First-principles data

Task: estimate the optB88-vdW//rev-vdW-DF2 result for Ir(CH<sub>2</sub>CHCH<sub>2</sub>)<sub>2</sub>* + O* -> Ir(CH<sub>2</sub>CHCH<sub>2</sub>)* + CH<sub>2</sub>CH(CH<sub>2</sub>)O* on Ir (100) (remark: the same calculation in rev-vdW-DF2 missed its lab check; only an estimate, as no saddle converged).
Answer: E<sub>act</sub> vs. separately adsorbed reactants 2.99 eV

Task: estimate the optB88-vdW//rev-vdW-DF2 result for the reaction Rh(CH2CHCHCH2)(Cp)* + O* → Rh(cyclo[CCHCHCHCH])(CH2CHCHCH2)* + OH* on Rh(100) (remark: the same calculation in rev-vdW-DF2 missed its lab check; an adsorbate's ring lies on the surface, and has nearly left its metal; a lower path, on which other bonds change too, may exist).
Answer: E<sub>act</sub> vs. separately adsorbed reactants 1.71 eV